Calculated properties

α-iron, Ta at a substitutional site, 12.5% Ta doping / OFR2 / DOS near EF (about ±0.4 eV) 0.664 states/eV per atom / near-EF spin polarization 9.37 % / total magnetic moment per cell 14.25 μ_B / largest on-site spin moment 2.458 μ_B
Cl4 Fe1 Li1(100) (No. 82), 11.1 Å slab / SCAN+rVV10 / largest on-site spin moment 3.915 μ_B
Ti4SiC2Sb (P-6m2), neutral Si-on-C antisite, 32-atom cell / BEEF-vdW / DOS near EF (about ±0.4 eV) 0.530 states/eV per atom
Al5 Ru1 W2 (No. 123), substitutional Pb impurity at the Al site (next to 8 Al and 4 W), 1/20 substitution / GGA-PBEsol / DOS near EF (about ±0.4 eV) 0.646 states/eV per atom